Calculated properties

SrInClBr2 (P21/m), -1.2% biaxial strain in the (001) plane
functional: r2SCAN
energy relative to the unstrained cell: 0.828 meV/atom
mean in-plane stress, positive in tension: -0.323 GPa

K2PbSe2O8 (R-3m), -0.8% biaxial strain in the (11-20) plane
functional: PBEsol+D3
energy relative to the unstrained cell: 0.500 meV/atom
mean in-plane stress, positive in tension: -0.666 GPa

orthorhombic BaTiO3, +1.12% shear strain between [100] and [001]
functional: r2SCAN
energy relative to the unstrained cell: 0.261 meV/atom
shear stress: 0.981 GPa

Li3NbO4 (I4/mmm), -1.5% biaxial strain in the (110) plane
functional: PET-OMat-S+D3(BJ) (machine-learned potential)
energy relative to the unstrained cell: 2.971 meV/atom
mean in-plane stress, positive in tension: -3.602 GPa

wurtzite SiC, -4.5% uniaxial strain along [0001]
functional: Vashishta (force field)
energy relative to the unstrained cell: 17.50 meV/atom
uniaxial stress, positive in tension: -10.64 GPa

AgAu2TeSe3I (Cm), +3% uniaxial strain along [001], other dimensions held
functional: r²SCAN+SOC
energy relative to the unstrained cell: 2.335 meV/atom
uniaxial stress, positive in tension: 0.845 GPa

BiTeF (P3m1), -0.8% uniaxial strain along [11-20]
functional: r²SCAN+D3(BJ)
energy relative to the unstrained cell: 0.343 meV/atom
uniaxial stress, positive in tension: -0.548 GPa

WMoS4 (P-6m2), -2% uniaxial strain along [11-20]
functional: PET-OMAD-S+D3(BJ) (machine-learned potential)
energy relative to the unstrained cell: 4.870 meV/atom
uniaxial stress, positive in tension: -4.879 GPa

ZrRu2Sn (Fm-3m), -1% biaxial strain in the (001) plane
functional: HISS
energy relative to the unstrained cell: 4.725 meV/atom
mean in-plane stress, positive in tension: -4.725 GPa

L12 Pd3Sn (Pm-3m), +1.5% biaxial strain in the (111) plane, other dimensions held
functional: PBEsol
energy relative to the unstrained cell: 8.567 meV/atom
mean in-plane stress, positive in tension: 5.614 GPa

K2MgGeSe4 (I-42m), +3.6% biaxial strain in the (110) plane
functional: PBEsol
energy relative to the unstrained cell: 10.65 meV/atom
mean in-plane stress, positive in tension: 1.718 GPa

Si7Ge9 (P3m1), +0.8% uniaxial strain along [0001]
functional: LDA
energy relative to the unstrained cell: 0.791 meV/atom
uniaxial stress, positive in tension: 1.522 GPa

Sr2Mg3O5 (Immm), +1.6% uniaxial strain along [001], other dimensions held
functional: r2SCAN
energy relative to the unstrained cell: 2.368 meV/atom
uniaxial stress, positive in tension: 3.591 GPa

Ga3AlP2Sb2 (Cmm2), +4.5% uniaxial strain along [001], other dimensions held
functional: r²SCAN+rVV10
energy relative to the unstrained cell: 16.14 meV/atom
uniaxial stress, positive in tension: 4.683 GPa

B20 RuGe (P213), +2% uniaxial strain along [111], other dimensions held
functional: BEEF-vdW
energy relative to the unstrained cell: 5.219 meV/atom
uniaxial stress, positive in tension: 5.791 GPa

MnAu2Ga (Fm-3m), +2.4% uniaxial strain along [110], other dimensions held
functional: PBEsol
remark: doubtful: a reported test of magnetic order or of stability may not show what is said of it
energy relative to the unstrained cell: 4.933 meV/atom

wurtzite BeO, +2% uniaxial strain along [1-100]
functional: Tersoff (force field)
energy relative to the unstrained cell: 3.986 meV/atom
uniaxial stress, positive in tension: 8.591 GPa

La2NiP2 (I4/mmm), +1.5% biaxial strain in the (100) plane
functional: CHGNet 0.3.0 (machine-learned potential)
energy relative to the unstrained cell: 4.095 meV/atom
mean in-plane stress, positive in tension: 1.692 GPa

3R-MoS2, -1.5% uniaxial strain along [11-20]
functional: rev-vdW-DF2
energy relative to the unstrained cell: 2.741 meV/atom
uniaxial stress, positive in tension: -3.263 GPa

Al5As2P3 (R3m), +1.5% biaxial strain in the (0001) plane
functional: PBEsol
energy relative to the unstrained cell: 5.128 meV/atom
mean in-plane stress, positive in tension: 2.512 GPa

Sr2IrH5 (I4mm), +2.4% uniaxial strain along [001]
functional: r2SCAN
energy relative to the unstrained cell: 2.127 meV/atom
uniaxial stress, positive in tension: 2.053 GPa

MgHg4STe4 (Imm2), -2% uniaxial strain along [001]
functional: N12
energy relative to the unstrained cell: 0.911 meV/atom
uniaxial stress, positive in tension: -0.412 GPa

AlBNP (Pmc21), +1.5% biaxial strain in the (100) plane
functional: SCAN+rVV10
energy relative to the unstrained cell: 5.828 meV/atom
mean in-plane stress, positive in tension: 5.546 GPa

La3CuGe3 (Imm2), -3% biaxial strain in the (001) plane
functional: MACE-MPA-0 (machine-learned potential)
energy relative to the unstrained cell: 17.43 meV/atom
mean in-plane stress, positive in tension: -3.840 GPa

ScInN2 (R-3m), +2.4% biaxial strain in the (0001) plane
functional: LDA
energy relative to the unstrained cell: 18.34 meV/atom
mean in-plane stress, positive in tension: 10.13 GPa

Mg3ZnO4 (Pmm2), +3% biaxial strain in the (001) plane, other dimensions held
functional: PBEsol
energy relative to the unstrained cell: 17.20 meV/atom
mean in-plane stress, positive in tension: 8.062 GPa

Lu2O2Te (P-3m1), +0.5% biaxial strain in the (10-10) plane
functional: r2SCAN
energy relative to the unstrained cell: 0.609 meV/atom
mean in-plane stress, positive in tension: 1.082 GPa

Mg3ZnSeTe3 (Cm), +1.5% biaxial strain in the (100) plane, other dimensions held
functional: PBEsol
energy relative to the unstrained cell: 3.884 meV/atom
mean in-plane stress, positive in tension: 1.335 GPa

L21 HfCo2Ga, -1% uniaxial strain along [111]
functional: MACE-MPA-0 (machine-learned potential)
energy relative to the unstrained cell: 1.278 meV/atom
uniaxial stress, positive in tension: -3.081 GPa

SrO2 (Immm), +2% uniaxial strain along [100], other dimensions held
functional: r2SCAN
energy relative to the unstrained cell: 2.179 meV/atom
uniaxial stress, positive in tension: 2.622 GPa

SrZn2O3 (Immm), -3% biaxial strain in the (001) plane
functional: MACE-MPA-0 (machine-learned potential)
energy relative to the unstrained cell: 14.45 meV/atom
mean in-plane stress, positive in tension: -6.133 GPa

CsRbLiInH6 (P3m1), +1.6% biaxial strain in the (0001) plane, other dimensions held
functional: PBEsol
energy relative to the unstrained cell: 1.184 meV/atom
mean in-plane stress, positive in tension: 0.698 GPa